Simulation summary

Task: estimate the optB88-vdW//rev-vdW-DF2 result for the reaction BC* → B* + C* on Al-terminated θ-CuAl2(001) (remark: the same calculation in rev-vdW-DF2 missed its lab check; the saddle has no imaginary mode on a rigid slab; the barrier may be too low, as DFT didn't follow the whole path).
Answer: barrier height from the adsorbed reactant to the transition state 1.84 eV

Q: What does DD-RSH-CAM give for As on O's site in rhombohedral BaTiO3 [R3m] (remark: a charge may not be stable; this method missed its lab check)?
A: The charge-state transition level (0/+) referenced to the VBM is 3.36 eV, the charge-state transition level (0/+) under the CBM is 1.94 eV, the charge-state transition level (−/0) referenced to the VBM is 3.51 eV and the charge-state transition level (−/0) under the CBM is 1.79 eV.

Task: estimate the PBEsol (partly with r2SCAN force constants) + T-matrix and Boltzmann transport result for Ta on Ga's site in alpha-Ga2O3 [R-3c] (charge +2, no free-carrier scattering, 1e20 defects/cm³, 300 K, relaxation-time approximation) (remark: the same calculation in r2SCAN missed its lab check on dopants that give free carriers; the defect's scattering is probably a little low).
Answer: frequency below which phonons carry 50% of the heat 2.2 THz and phonon mean free path at 50% cumulative thermal conductivity 58 nm

Q: What does B2GP-PLYP-D3(BJ)//ωB97X-D3(BJ) give for the reaction NOI(g) + e⁻ → NI(g) + O⁻(g) (remark: not checked against measurements)?
A: The 0 K thermochemical limit for the reaction is 4.04 eV.